Computed values

| Compound | Space group | Case | Method | Result |
|---|---|---|---|---|
| WPF | No. 187 | 1 GPa | PBE+D3(BJ) | N(E) within ~0.2 eV of E_F 0.880 states/eV per atom |
| NiPd | P-6m2 | - | PBE | N(E) within ~0.2 eV of E_F 2.038 states/eV per atom; spin polarization near the Fermi level -83.40 %; max. atomic spin moment m_s 0.866 Bohr magnetons |
| HfTiCl6 | No. 149 | 3 GPa | LDA | N(E) within ~0.2 eV of E_F 0.700 states/eV per atom; spin polarization near the Fermi level 86.78 %; max. atomic spin moment m_s 1.044 Bohr magnetons |
| Mo3Al | No. 225 | - | LAK | N(E) within ~0.2 eV of E_F 0.830 states/eV per atom; avg. Fermi velocity v_F 4.236 10⁵ m/s |
| CuGaO2 | No. 160 | +2.4% equibiaxial strain in (10-10), other strain components zero | PBE+D3(BJ) | N(E) within ~0.2 eV of E_F 0.350 states/eV per atom; avg. Fermi velocity v_F 1.819 10⁵ m/s |
| Ti3V2N5 | No. 71 | uniaxial strain ε = -0.5% along [100] | PBEsol | N(E) within ~0.2 eV of E_F 0.610 states/eV per atom; E_strain 0.312 meV per atom; uniaxial stress (tension positive) -2.131 GPa |
| MoReS3Se | No. 156 | +3% isotropic strain within the (0001) plane | r2SCAN | N(E) within ~0.2 eV of E_F 0.577 states/eV per atom |
| Ti2Ga2SnGe | No. 99 | uniaxial strain ε = +0.5% along [110] | LDA | N(E) within ~0.2 eV of E_F 0.664 states/eV per atom |
| Ni2In-type Fe2Ge | - | - | PBEsol | N(E) within ~0.2 eV of E_F 0.950 states/eV per atom; spin polarization near the Fermi level -39.76 %; max. atomic spin moment m_s 2.246 Bohr magnetons |
| antiperovskite Cu3PdN | - | - | PBE | N(E) within ~0.2 eV of E_F 0.094 states/eV per atom |
| Nb3V2CN4 | Amm2 | +1.5% biaxial strain in the (010) plane | PBE | N(E) within ~0.2 eV of E_F 0.420 states/eV per atom |
| SbAlP2 | P-4m2 | - | r²SCAN+D3(BJ) | N(E) within ~0.2 eV of E_F 0.340 states/eV per atom; avg. Fermi velocity v_F 5.253 10⁵ m/s |